Pd12Sn3Sb (space group #25) was studied in PET-OMat-S (machine-learned potential), where its lowest zone-center optical phonon frequency (negative if imaginary) equals 34.86 1/cm.
HfTaN (space group #6) (Pm order with 50% unlike pairs) was studied in GGA-PBEsol, where its heat of formation equals -1.24 eV per atom.
LiZn2Al2 (space group P4/nmm) was studied in GGA-PBEsol (remark: doubtful), where its near-Fermi-level density of states (DOS, window half-width ≈ 0.2 eV) equals 0.315 states/eV per atom.
Within GFN1-xTB (tight binding), Ga5BN6 (space group #146) (remark: without LO-TO splitting) is found to have a highest phonon wavenumber at q = 0 (without LO–TO splitting) of 667 1/cm.